With HSE06 ΔSCF on r2SCAN+rVV10 geometries, we obtain for a Cl atom (bonded to Mo; accepting 2 H bonds from O) of intact adsorbed MoO2Cl2 on hydroxylated monoclinic HfO2(-111), with 2.3 terminal OH, 2.3 bridging OH and 2.3 H2O per nm² (coverage 0.76 per nm²) (remark: its lab check passed, but had no case like this; a bond of the surface opens) a Cl 2p3/2 BE (vs. E_vac of the adsorbate-free surface, one-point calibration to experiment) of 203.08 eV.